According to r²SCAN, Mg3AgAu2 (P-3m1) (remark: metallic, and in good metals electrons carry most of the heat) has a bulk modulus divided by modulus of rigidity of 2.63, a P-wave velocity V_P of 3.75 km s⁻¹, a shear-wave speed c_s of 1.88 km s⁻¹, a mean acoustic wave velocity of 2.11 km s⁻¹, a Debye temperature T_D of 242 K and a glass limit of κ_lat of 0.62 W/(m·K).
At the r2SCAN+rVV10 level, BaLaMn2Se5 (P4/mmm) shows an unsigned quadrupole coupling constant (QCC) of La of 11.4 MHz, a highest zero-field quadrupole resonance frequency of the La nuclei of 2.45 MHz, a principal EFG component V_zz at the Mn site of -0.27 ×10²¹ V/m², an EFG asymmetry parameter η at the Mn site of 0.00, an unsigned quadrupole coupling constant (QCC) of Mn of 2.18 MHz and a highest zero-field quadrupole resonance frequency of the Mn nuclei of 0.653 MHz.
According to r²SCAN, CoLa (#194) has a shortest Co–Co bond length of 2.31 angstrom and a shortest La–Co bond length of 3.02 angstrom.
At the r2SCAN+rVV10 level, Mg2Ba3Sb4 (#12) shows a calculated E_g (with SOC) of 0.00 eV.
At the r²SCAN level, Os4Ba11O24 (#88) shows a total spin magnetic moment with spin-orbit coupling of 0.07 μB per formula unit.
At the r²SCAN level, AlNi2Er2 (#71) shows a volume-specific absorption cross-section σ_abs/V of a small sphere in H₂O (400–700 nm) of 19 μm²/μm³ and a volume-specific absorption cross-section σ_abs/V of a small sphere in H₂O (700–1350 nm) of 5.4 μm²/μm³.
According to r²SCAN, Mn4Y3Ge4 (#71) has an atomic volume of 18.9 Å³/atom.
At the r²SCAN level, AuPtBa2 (#225) shows a ΔH_f of -0.80 eV atom⁻¹.
According to r2SCAN+U, V5O12 (#1) has an elastic tensor component C44 of 54.3 GPa, an elastic tensor component C55 of 58.0 GPa, an elastic tensor component C66 of 48.0 GPa, an elastic tensor component C14 of -3.9 GPa, an elastic tensor component C15 of 5.4 GPa and an elastic tensor component C16 of 10.1 GPa.
At the r²SCAN level, Ag3ZnGa3 (P63/m) shows an ε″ (interband, 3 eV) of 8.5 and an ε″ (interband, 5 eV) of 2.7.
According to r²SCAN, Sr2Zn (I4/mmm) has an unsigned quadrupole coupling constant (QCC) of Zn of 0.674 MHz and a highest zero-field quadrupole resonance frequency of the Zn nuclei of 0.202 MHz.
At the HSE06 level, MnKFr2F6 (#139) shows a maximum magnitude of the atomic-sphere moment μ(Mn) of 3.31 Bohr magnetons.
At the r2SCAN shifted to the HSE06 gap level, KSbO2 (#15) shows an absorption threshold for vertical transitions at α = 1 μm⁻¹ of 3.39 eV, a calculated E_onset − E_g of 0.47 eV, an absorption threshold for vertical transitions at α = 10 μm⁻¹ of 4.45 eV, a direct absorption coefficient at 589 nm of 0.00 per μm and an ideal solar cell efficiency η (thickness L = 0.5 μm, direct absorption) of 2.3 %.
According to r²SCAN, Pt4La2GeSi3 (#115) has a bare Drude plasma energy of 4.54 eV, an unscreened plasma energy (minimum over polarisation directions) of 2.14 eV, a lowest plasmon excitation energy of 15.87 eV, a quasi-static Q_LSPR (−ε_1/ε_2) at 633 nm of 0.24, a solar absorptance of an opaque sample of 43 % and a T_vis of a 10 nm film of 39 %.
According to r2SCAN+rVV10, La3As2 (#166) has a free-carrier plasma frequency of 1.73 eV, an rms Fermi velocity ⟨v_F²⟩^(1/2) of 3.35 ×10⁵ m/s, a figure of merit ρ_0λ of 57.6 ×10⁻¹⁶ Ω m², a minimum plasma frequency of 0.95 eV, a largest principal plasma frequency of 2.01 eV and a figure of merit ρλ along the optimal transport axis of 42.9 ×10⁻¹⁶ Ω m².
According to r²SCAN, AgCu7 (#47) has a shortest Cu–Cu bond length of 2.48 angstrom and a shortest Cu–Ag bond length of 2.61 angstrom.
At the r²SCAN level, Sc3Ni8Cu (R3m) shows a real permittivity ε′ at 633 nm of -11 and an ε″(633 nm) of 21.
According to r2SCAN+rVV10, PtPdBa4Cl2 (#10) has a T_vis of a 10 nm film of 66 %, a spectral width of the indefinite-permittivity range of 0.22 eV and an avg. Im ε_inter for λ from 800 to 2500 nm of 4.1.
At the r2SCAN+rVV10 level, C14H8N2O2 (#14) shows a m_e* at 15° from the (100) plane normal of 2.6 m₀, an effective mass of electrons at an angle of 15° to the crystallographic c axis of 8.4 m₀ and an electron effective mass along b of 11 m₀.
According to r²SCAN, Zn6Pr2Ge3 (#189) has a 5d orbital population per Pr atom (occupied states) of 2.6, a DOS-weighted average of E − E_F over occupied Pr 5d states of -2.85 eV, a 3d orbital population per Zn atom (occupied states) of 10, a DOS-weighted average of E − E_F over occupied Zn 3d states of -8.05 eV, a 4s orbital population per Ge atom (occupied states) of 1.5 and a DOS-weighted average of E − E_F over occupied Ge 4s states of -9.38 eV.
According to r2SCAN+U, MnSbO4 (#30) has an E(VB) − E(VB−1) in the spin channel of the valence-band maximum of 0.17 eV.
According to r²SCAN, Pt3Pd2Nb (#11) has an ε″ (interband, 3 eV) of 26 and an ε″ (interband, 5 eV) of 6.8.
At the r²SCAN level, Ga3PdZr3 (#12) shows a volume-specific absorption cross-section σ_abs/V of a small sphere in H₂O (400–700 nm) of 17 μm²/μm³ and a volume-specific absorption cross-section σ_abs/V of a small sphere in H₂O (700–1350 nm) of 6.2 μm²/μm³.
According to r2SCAN+rVV10, PtK2As2 (#63) has an elastic tensor component C11 of 43.7 GPa, an elastic tensor component C12 of 18.1 GPa, an elastic tensor component C13 of 7.3 GPa, an elastic tensor component C22 of 41.8 GPa, an elastic tensor component C23 of 25.5 GPa and an elastic tensor component C33 of 52.4 GPa.